(101) surface of α-cristobalite SiO2 with 4.9 Q³ silanols/nm², band of the Si-O stretch of OH bonded to Si (mixed with the motion of the slab's own bonds; bend of OH bonded to Si; 2 modes per cell) at the reacting site after the step O-H* + SiH2I2 → O-SiH2I* + HI, 1.6 nm² surface cell
functional: rev-vdW-DF2
remark: such values missed their lab check in r2SCAN+rVV10; the product may have lower forms
intensity-weighted band center in the harmonic approximation: 922 cm^-1

Be-doped wurtzite Al0.67Sc0.33N with 12.5% cation substitution and compensating N vacancies on 4.17% of N sites, fully relaxed, single Al26Sc16Be6N46 SQS
functional: PBEsol
remark: the same calculation in HSE06 missed its lab check
calculated band-gap energy (counting any defect levels): 1.42 eV